interstitial N at the coincidence interface of B20 CoSi(001) with Ta-terminated WC-type TaN(0001) (one solute atom per 1.54 nm², matched at 8:21 surface cells, rotated by 0°, TaN strained by -0.5% and -1.5%) was studied in r²SCAN (remark: not checked against measurements; an idealized interface, with no sites tried inside the TaN; the host has moments that may be an artifact; the interface was relaxed in a higher electronic state; the conductor would break within itself first), where its EFS^seg, bulk CoSi interstitial site to TaN fracture surface (negative if bound) equals -5.71 eV.
Within r²SCAN, interstitial C at the coincidence interface of B20 CoSi(001) with Ru(0001) (0.96 nm² of interface per solute atom, supercell with 5:15 surface cells, rotation angle 11.6°, in-plane strains in Ru of 2.5% and -1.4%) (remark: not checked against measurements; an idealized interface, with no sites tried inside the Ru; the host has moments that may be an artifact; the interface was relaxed in a higher electronic state; the conductor would break within itself first) is found to have a free-surface segregation energy from an interstitial site in bulk CoSi (negative if bound), solute on the CoSi fracture surface of -2.73 eV.